DFT results

Formula & Space group & Case & Theory & Remark & Result \\
\hline
La interstitial in a-TiB2 & - & starting positions at the largest voids, after relaxation, mean over sites & DFT (r2SCAN) & a learned potential made the glass & electrons lost by La at its resting site (Bader analysis) 1.21 e; QTAIM atomic volume of La at the equilibrium position 17.9 Å³; magnetic moment on La at its relaxed site 0 μB; d_NN of La at its relaxed site 2.49 Å \\
hexagonal La2O3 & P-3m1 & Hf on La's site next to interstitial O, charge -1 & DFT (r2SCAN) & - & mean Bader charge on 2 La atoms at 4.4 Å from the defect centre 2.08 e; net Bader charge of one lanthanum atom located 4.5 Å from the centre of the defect 2.09 e; mean Bader charge on 3 La atoms at 5.2 Å from the defect centre 2.08 e; net Bader charge of one lanthanum atom located 5.6 Å from the centre of the defect 2.06 e \\